When Cu3In2 (P-3m1) (on the lattice of Ag3In2) is calculated with r2SCAN+SOC, the electronic DOS in a window of about ±0.2 eV centered on the Fermi energy is 0.291 states/eV per atom.
We ran GGA-PBEsol on monoclinic RbPbH₂ (C2, No. 5) and found that its static dielectric constant ε0 is 6.5.
When orthorhombic ordered Rb₀.₅Na₀.₂₅K₀.₂₅H (Cmmm, No. 65) is calculated with HSE06 hybrid DFT, the V/N is 23.3 Å^3/atom.
We ran SevenNet-l3i5 (machine-learned potential) on MnB2 (P63/mmc) and found that its lowest Γ-point phonon frequency excluding acoustic modes (imaginary reported as negative) is 106.5 cm-1.
When orthorhombic ordered Ga₀.₇₅Al₀.₂₅P₀.₅As₀.₅ (Pmm2, No. 25) is calculated with GGA-PBEsol, the V/N is 21.4 Å^3/atom.
When tetragonal ScPt₂In (I4̄m2, No. 119) is calculated with MACE-MPA-0 (machine-learned potential), the lowest Γ-point phonon frequency excluding acoustic modes (imaginary reported as negative) is 73.14 cm-1.
When tetragonal BaCaZn (P4/nmm, No. 129) is calculated with r2SCAN meta-GGA, the intrinsic resistivity at 300 K is 52.7 μΩ-cm.
We ran DFT-LDA on Nb2PtAl3 (P63/mmc) and found that its electronic DOS in a window of about ±0.4 eV centered on the Fermi energy is 0.411 states/eV per atom.